Simulation summary

- clean bixbyite In<sub>2</sub>O<sub>3</sub>(111), ligand transfer O* + SOCl2 → O-SOCl* + Cl*, which hands Cl to a top In atom (originally bonded to 5 O), cell area 1.78 nm²: RPBE//r2SCAN+rVV10 (remark: not checked against measurements; the ligand ends on another atom) energy change from the separated reactants to the product -1.15 eV, reaction energy relative to the separated reactants, at the most favorable site found -1.31 eV
- one CO molecule on free-standing graphene with a six-atom hole (one ring) whose 6 rim atoms are replaced by O: HSE06-D3(BJ) on r2SCAN+rVV10 geometries (remark: r2SCAN+rVV10 missed its lab check on the few such cases measured) adsorption energy E<sub>ads</sub> in the physisorbed state (negative when bound) -0.149 eV
- gaseous SnMe3(O2CH), name: (formato)trimethyltin: ωB97M-V without VV10//ωB97X-D3(BJ) permanent electric dipole moment 2.26 D
- one In atom on free-standing monolayer 1H-MoS2 with Re in place of one Mo: HSE06+rVV10 on r2SCAN+rVV10 geometries (remark: the same calculation in r2SCAN+rVV10 missed its lab check) binding energy at the most stable site, relative to the free atom (positive = bound) 1.83 eV, ΔE<sub>TS</sub> for atom permeation, referenced to the gas-phase atom 3.70 eV, energy at the global minimum site vs. adatom on the pristine sheet -0.34 eV, transition-state energy for passing through the sheet, relative to an adatom on the pristine sheet 5.18 eV
- m-hafnium(IV) oxide, H-H pair (H<sub>i</sub>–H<sub>i</sub>), charge 0, C1 symmetry, local vibrational mode: the 2nd highest of 4, a rattling of H2 mixed with its rotation, which is far from harmonic: RPBE at r2SCAN's lattice harmonic wavenumber 1224 1/cm
- amorphous Al<sub>2</sub>O<sub>3</sub> with 7.2 OH per 100 Å² of surface, reaction O-[C3H9Si]* + GaCl3 → O-GaCl2* + [C3H9Si]Cl at a full inhibitor layer of (dimethylamino)trimethylsilane (bound by SiMe3(NMe2) + H* → SiC3H9* + C2H7N; 2.7 per nm²), less one molecule per cell,, supercell area of 1.11 nm²: optB88-vdW//r2SCAN+rVV10 (remark: not checked against measurements; one patch of a glass that a learned potential made; the slab has a lower form) E<sub>TS</sub> relative to the separated reactants -0.22 eV, transition-state energy relative to the adsorbed state 1.95 eV, E(adsorbed products) − E(separated reactants) -0.50 eV, overall reaction energy, separated reactants to separated products -0.03 eV
- amorphous Ga-Zn mixed oxide with a molar Ga-to-Zn ratio of 1:1, O atom (bonded to 1 Ga and 2 Zn; 3.50 Å from the defect) at an O vacancy (charge +2; the missing O was bonded to 1 Ga and 3 Zn; nearest metals Ga at 2.1 Å, Zn at 2.2 Å, Zn at 2.2 Å, Zn at 2.2 Å and Ga at 3.0 Å): HSE06 on r2SCAN geometries (remark: such values missed their lab check; a learned potential made the glass; includes a lasting rearrangement of the glass; the sign means little, as η is near 1) C_Q (e²qQ/h) of ¹⁷O 5.66 MHz
- PtCu3 in Pm-3m: DFT-PBEsol (remark: not checked against measurements) areal ballistic conductance for transport normal to the (001) plane 0.819 ×10¹⁵ S/m², areal ballistic conductance for transport normal to the (110) plane 0.888 ×10¹⁵ S/m², areal ballistic conductance for transport normal to the (111) plane 0.892 ×10¹⁵ S/m², mean ballistic G/A, averaged over all planes 0.868 ×10¹⁵ S/m²
- reaction cyclo[CCCHCHCH]* → CHCHCHCC* on Mo/N-terminated β-Mo2N(001): harmonic transition-state theory on RPBE//rev-vdW-DF2 log10 of the forward rate constant in s⁻¹ at 200 °C 0.5, log10 of the forward rate constant in s⁻¹ at 300 °C 2.7, log10 of the forward rate constant in s⁻¹ at 400 °C 4.3, log10 k<sub>b</sub>(300 °C) in s⁻¹, backward reaction 3.1
- gaseous Si(iBu)F2, name: difluoro(isobutyl)silicon: binary-encounter-Bethe (BEB) theory on Hartree-Fock orbitals with an ωB97M-V threshold (remark: not checked against measurements) total EI cross section (70 eV) 14.2 Å², total EI cross section (100 eV) 14.2 Å², total EI cross section (200 eV) 11.7 Å², total EI cross section (500 eV) 7.11 Å², total EI cross section (1000 eV) 4.37 Å²
- isolated system of one neutral boron atom and one neutral iridium atom, lowest electronic state obtained, classical binary collision, repulsive part of the potential only, energy in the centre-of-mass frame: scalar-relativistic MP2 (remark: not checked against measurements; far from CCSD(T), as second order isn't enough) momentum-transfer cross section at 100 eV 2.48 Å², momentum-transfer cross section at 300 eV 1.49 Å², momentum-transfer cross section at 1000 eV 0.727 Å², momentum-transfer cross section at 3000 eV 0.334 Å²
- the aqueous cleavage of the Ti-N bond of Ti(OH)3-NH2 (a cluster model of the oxidised surface of a nitride of Ti) by HF with H3O⁺, 3 further explicit waters, etchant at 1 mol/L, its parts already together, a path on which the metal first binds the new group: r2SCAN-D4/SMD//B3LYP-D4 (remark: this method missed its lab check; the metal has fewer neighbors than in many solids, so may react far more easily than its film; the metal may hold too few waters; ωB97M-V's barriers on metals are below measured ones) free energy of activation ΔG<sub>act</sub> (25 °C, max. rise from reactants or any prior minimum) 39.9 kJ mol⁻¹, log₁₀(k<sub>TST</sub>/s⁻¹) per bond (25 °C, [preassociated etchant] = 1 M) 5.8
- amorphous In-Zn mixed oxide with a molar In-to-Zn ratio of 1:2, O atom (bonded to 1 In and 3 Zn; 3.58 Å from the defect) at an O vacancy (charge 0; the missing O was bonded to 1 In and 3 Zn; nearest metals In at 1.3 Å, Zn at 1.7 Å, Zn at 2.4 Å, Zn at 2.6 Å and Zn at 3.5 Å): HSE06 on r2SCAN geometries (remark: such values missed their lab check; a learned potential made the glass) C_Q (e²qQ/h) of ¹⁷O 2.60 MHz
- Gd/Ta co-substituted Pca2₁ HfO<sub>2</sub> (Gd on 6.25% of cation sites, Ta on 6.25% of cation sites), 0 GPa, Hf<sub>28</sub>Gd<sub>2</sub>Ta<sub>2</sub>O<sub>64</sub> quasirandom supercell, single configuration: DFT (LDA) (remark: not checked against measurements) a lattice parameter 5.193 Å, lattice constant b 4.996 Å, c-axis length 5.014 Å
- amorphous SiO<sub>2</sub> with 4.1 OH per 100 Å² of surface, Mo(CO)6 adsorbed on a full inhibitor layer of butyltrihydroxysilane (bound by Si(nBu)(OH)3 + H* → SiC4H11O2* + H2O; 2.8 per nm²), supercell area of 1.45 nm²: transition-state theory on rev-vdW-DF2//r2SCAN+rVV10 (remark: not checked against measurements; one patch of a glass that a learned potential made; the slab has a lower form; with estimated vibrations) k<sub>B</sub> T² d ln k<sub>des</sub>/dT for molecular desorption at 250 °C 0.47 eV, base-10 logarithm of the rate constant for desorption of the intact molecule in s⁻¹ at 150 °C 10.8, base-10 logarithm of the rate constant for desorption of the intact molecule in s⁻¹ at 250 °C 11.9, base-10 logarithm of the rate constant for desorption of the intact molecule in s⁻¹ at 350 °C 12.6
- low-density amorphous structure of InGaZnO<sub>4</sub> at 5.24 grams per cubic centimetre, O atom (bonded to 1 In, 1 Ga and 2 Zn at 1.90 to 2.33 Å), undefected host, quenched structure no. 2: HSE06 on r2SCAN geometries (remark: such values missed their lab check; a learned potential made the glass) C_Q (e²qQ/h) of ¹⁷O 1.72 MHz
- Si–Si bond cleavage by HF in water at the (100)-like Si(OH)F-Si edge site of the H-terminated Si10 cage cluster, 3 added explicit waters, c(etchant) = 1 mol/L, along the associative path: PBE0-D3(BJ)/SMD//B3LYP-D4 (remark: this method missed its lab check; in ωB97M-V/SMD it lies below a neighboring minimum, so is no barrier from that side) free energy of the third transition state (2 hydrogen transfers) relative to the isolated reactants at 25 °C 38.6 kJ mol⁻¹
- reaction Pt(CO)<sub>2</sub>(PF<sub>3</sub>)(g) + e⁻ → Pt(CO)(PF<sub>3</sub>)⁻(g) + CO⁺(g) + e⁻: ωB97M-V//ωB97X-D3(BJ) (remark: not checked against measurements) thermochemical onset at 0 K 14.40 eV
- wurtzite GaN alloyed with Gd at 50% of the cation sites, 0 GPa, Ga<sub>24</sub>Gd<sub>24</sub>N<sub>48</sub> quasirandom supercell, single configuration: DFT-HSE06 (remark: not checked against measurements) thickness-extensional coupling factor squared, k_t² 15.8 %
- β-Si<sub>3</sub>N<sub>4</sub>(0001) surface with 6.0 NH<sub>2</sub> and 6.0 NH groups per nm², C atom (in C3H9HfO3; bonded to 3 H and O; one of 3 alike) of the adsorbed product of the step N-H* + Hf(OMe)4 → N-Hf(OMe)3* + MeOH, surface coverage 0.67 nm⁻²: r2SCAN on r2SCAN+rVV10 geometries (remark: the product may have lower forms) ground-state QTAIM charge of C 0.59 e, net Bader charge of the core-ionized carbon atom, core-hole charge included -0.52 e, increase in the adsorbate's Bader electron population with the core hole (an overestimate of the charge transfer) 0.17, range of initial-state C 1s core-level shifts among like atoms (max − min) 0.12 eV
- the gas-phase ion-pair formation e⁻ + CF3CH2I → CF3⁻ + CH2I⁺ + e⁻, parent molecule: 1,1,1-trifluoro-2-iodoethane: r2SCAN-D4//ωB97X-D3(BJ) (remark: not checked against measurements) thermochemical onset at 0 K 10.76 eV
- cassiterite (tin(IV) oxide), F-N pair (F<sub>O</sub>–N<sub>O</sub>), minimum-energy configuration at every charge state: DFT-r2SCAN (remark: not checked against measurements) (1+/0) thermodynamic transition level above the valence band edge 1.08 eV, pressure dependence of the (+1/0) level above E<sub>V</sub>, d(E<sub>T</sub> − E<sub>V</sub>)/dP 0 meV/GPa, pressure coefficient of E<sub>C</sub> − ε(+1/0) 53 meV/GPa
- Si–O bond cleavage in SiF<sub>3</sub>-OB(OH)<sub>2</sub> (a borosilicate glass cluster model) by HF in aqueous solution, 3 added explicit waters, c(etchant) = 1 mol/L, along the associative path: DLPNO-CCSD(T)/CBS//B3LYP-D4 plus ωB97M-V/SMD solvation (remark: this method missed its lab check) free energy of activation ΔG<sub>act</sub> (25 °C, max. rise from reactants or any prior minimum) 38.8 kJ mol⁻¹, per-bond log10 TST rate (rate in s⁻¹) for 1 M etchant at T = 25 °C 6.0
- an adlayer of AlCl on Mo(110), 1.12 nm² cell: rev-vdW-DF2 (remark: not checked against measurements; at best metastable in rev-vdW-DF2; lies above a mixture of thinner and denser layers in rev-vdW-DF2) mean energy of adsorption per adsorbed species at 5.3 nm⁻² (more negative = stronger binding, zero = unbound) -2.93 eV
- (100) surface of Si<sub>0.5</sub>Ge<sub>0.5</sub> in the 2×1 reconstruction with one H at each end of every dimer, etch step (*Si)2SiF2 + HF(g) → (*Si)SiF3 + *SiH (HF breaking the Si-Si back bond; once the site has reacted with 1 HF), scission of the 2.35 Å bond at the Si center initially coordinated by F (1.60 Å), F (1.61 Å), Si (2.34 Å) and Si (2.35 Å), 1.22 nm² cell: transition-state theory on rev-vdW-DF2//r2SCAN+rVV10 (remark: r2SCAN+rVV10 missed its lab check on barriers; a lower path may exist; one random arrangement of the alloy) log10 reaction rate (s⁻¹ per free site, from gas, 1 Torr, 25 °C) -16.7, log10 reaction rate (s⁻¹ per free site, from gas, 1 Torr, 250 °C) -8.2, log10 reaction rate (s⁻¹ per free site, from gas, 1 Torr, 600 °C) -3.6, log10(k/s⁻¹) for barrier crossing from the adsorbed state at 25 °C -11.4, log10(k/s⁻¹) for barrier crossing from the adsorbed state at 250 °C -1.3
- reaction Ge(SiH<sub>3</sub>)<sub>4</sub>(g) + e⁻ → Ge(SiH<sub>3</sub>)<sub>3</sub>(g) + SiH<sub>3</sub>⁻(g): PBE0-D3(BJ)//ωB97X-D3(BJ) (remark: not checked against measurements) thermochemical onset at 0 K 1.61 eV
- Si(110), with one H on each top Si atom, after adsorbing 6.4 H per nm², removal of one surface atom as SiH2(g), 1.25 nm² cell: HSE06//r2SCAN+rVV10 (remark: not checked against measurements; a rebuilt layer, which a real surface needn't reach; an upper bound) ΔE<sub>rem</sub> (minimum over sites found, any ligands supplied by the surface) 2.61 eV
- CH<sub>3</sub>CH<sub>2</sub>CH<sub>3</sub>(a) → CH<sub>3</sub>CH<sub>2</sub>CH<sub>2</sub>(a) + H(a) on the Al-terminated (110) face of Al<sub>3</sub>Ta: harmonic transition-state theory on RPBE//rev-vdW-DF2 log10 of the reverse rate constant in s⁻¹ at 300 °C, per site at unit coverages 3.5, log₁₀ of the surface reaction probability per collision from the gas phase at 300 °C -19.5
- the third intermediate in the aqueous cleavage of the Si-N bond of Si(NHSiH3)(NH2)2-NHSiH3 (a cluster model of silicon nitride) by HF2⁻, 3 further explicit waters, etchant at 1 mol/L, associative path; at this point: adduct: B3LYP-D4/C-PCM Si–N distance to the leaving group 1.728 Å, interatomic distance between Si and F in the new bond 1.735 Å, angle of the new bond relative to the bond to the leaving group 90 °
- HfO<sub>2</sub> (Pca2₁) doped with Ce at 9.38% of the cation sublattice, cell relaxed to zero stress, single Hf<sub>29</sub>Ce<sub>3</sub>O<sub>64</sub> SQS, all units switched together through Pbcm, oxygen penetrating the cation planes: DFT (LDA) (remark: the same calculation in r2SCAN+rVV10 missed its lab check; real films switch at far lower fields) theoretical intrinsic coercivity from the steepest slope of the polarization-reversal path, forward 18.2 MV/cm, intrinsic E<sub>c</sub> from the steepest slope of the path (backward) 18.0 MV/cm
- V_O defect in the interface region of a-HfO<sub>2</sub> on a-In<sub>3</sub>GaZn<sub>2</sub>O<sub>8</sub>, site with 3 In and 1 Zn neighbors in amorphous In<sub>3</sub>GaZn<sub>2</sub>O<sub>8</sub>, 4.0 Å away from interface 1: DFT-HSE06 (remark: one site in one model; one charge is only metastable; the glass itself may hold the carrier; the defect moves or rebonds away from this site; not converged with the cell's size; a lower structure may be missing; this method missed its lab check) defect level (+2/0) above E<sub>V</sub> of a-In<sub>3</sub>GaZn<sub>2</sub>O<sub>8</sub> 2.50 eV, trap depth below the conduction band of amorphous In<sub>3</sub>GaZn<sub>2</sub>O<sub>8</sub>, +2/0 transition -0.24 eV, defect level (+2/0) above E<sub>V</sub> of a-HfO<sub>2</sub> 2.76 eV, trap depth below the conduction band of amorphous HfO<sub>2</sub>, +2/0 transition 2.80 eV
- YCBr in C2/m, r²SCAN geometry, b < a < c setting: HSE06 + Boltzmann transport with a constant relaxation time (remark: the same calculation in r2SCAN missed its lab check on Hall coefficients for a constant mean free path; without dispersion, so weakly bound layers or chains may lie too far apart; so anisotropic that a polycrystal's value can lie far from the mean; numerically unsure, as it hardly conducts in one direction) direction-averaged initial slope dρ_H/dB of the ordinary Hall resistivity at 295 K (negative if electron-like) -1.75 ×10⁻¹⁰ m³/C